Computed values

1. P2Pd4SnSr (space group P4/mmm, no. 123): r2SCAN reflectance at a wavelength of 450 nm 40 %, reflectance at a wavelength of 550 nm 44 %, reflectance at a wavelength of 633 nm 57 %, reflectance at a wavelength of 650 nm 57 %
2. BaAg2Bi2 (space group P4/nmm): r2SCAN+rVV10 reflectance at a wavelength of 450 nm 48 %, reflectance at a wavelength of 550 nm 45 %, reflectance at a wavelength of 633 nm 41 %, reflectance at a wavelength of 650 nm 41 %